Calculated properties

When Cu2ZnSnS4 (CZTS) (I-4) (temperature: 300, grain: 20, mass of: S, mass: 27.0) is calculated with Boltzmann equation in r2SCAN, with S's mass set to 27, the average lattice thermal conductivity at room temperature for a grain size of 20 nm (BTE, r2SCAN, atomic mass of one element modified) is 1.91 W/(m K).

When chalcopyrite SnMgP2 (temperature: 300, grain: 20, mass of: Mg, mass: 112.4) is calculated with Boltzmann equation in r2SCAN+rVV10, with Mg's mass set to 112.4, the average lattice thermal conductivity at room temperature for a grain size of 20 nm (BTE, r2SCAN, atomic mass of one element modified) is 3.36 W/(m K).

When GaGeI (Cmcm) (temperature: 300, grain: 20, mass of: I, mass: 300.0) is calculated with Boltzmann equation in r2SCAN+rVV10, with I's mass set to 300, the average lattice thermal conductivity at room temperature for a grain size of 20 nm (BTE, r2SCAN, atomic mass of one element modified) is 2.10 W/(m K).